t-phase ZrO2 (space group P42/nmc) with 6.25 cation% Si and 6.25 cation% Sn, 0 GPa, Zr28Si2Sn2O64 quasirandom supercell, single configuration by DFT (PBEsol) (remark: the same calculation in r2SCAN+rVV10 missed its lab check; the monoclinic phase is strongly distorted; a more distorted form of the stress-free monoclinic phase is lower) → energy above the monoclinic phase -11.4 meV per formula unit
antipolar orthorhombic (Pbca) ZrO2 with Ga on 6.25% of the cation sites and V on 6.25% of the cation sites, stress-free, one quasi-random Zr28Ga2V2O64 cell by DFT (PBEsol) (remark: not checked against measurements) → energy above the monoclinic phase 57.5 meV per formula unit